DFT results

M06-SX gives Au3CuInBi (P3m1, trigonal) a computed Eg of 0.0 eV.
MACE-MPA-0 (machine-learned potential) gives ordered Ga0.5Al0.5Sb0.25As0.75 (P3m1, trigonal) (remark: without LO-TO splitting) a top zone-centre optical mode of 342 cm-1.